Calculated properties

formula, method, remark, result
"dissociative electron ionisation of an isolated SnH₂(NH₂)₂ molecule into SnH₂(NH₂)⁺, neutral NH₂ and 2 outgoing electrons", PBE0-D3(BJ)//ωB97X-D3(BJ), not checked against measurements, thermochemical threshold at 0 K 9.94 eV
gas-phase reaction BBr → B + Br, ωB97M-V//PBE0-D3(BJ), not checked against measurements, bond-breaking enthalpy at 298 K 424.0 kJ mol⁻¹; reaction Gibbs free energy at 298 K and 1 bar 393 kJ mol⁻¹; reaction Gibbs free energy at 500 K and 1 bar 372 kJ mol⁻¹; reaction Gibbs free energy at 700 K and 1 bar 350 kJ mol⁻¹